Calculated properties

When the elementary step CH₃C(O)₂CHC(CH₃)O* + O* → CH₃C(O)₂CHC(CH₂)O* + OH* on Rh(100) is calculated with harmonic transition-state theory on r2SCAN+rVV10//rev-vdW-DF2 (remark: the same calculation in rev-vdW-DF2 missed its lab check on barriers; a lower path, on which other bonds change too, may exist), the log10 of the forward rate constant in s⁻¹ at 200 °C, per site at unit coverages is 4.1, the log10 of the forward rate constant in s⁻¹ at 300 °C, per site at unit coverages is 5.4, the log10 of the forward rate constant in s⁻¹ at 400 °C, per site at unit coverages is 6.4 and the log10 of the site-normalized backward rate constant in s⁻¹ at unit coverages, 300 °C is 1.2.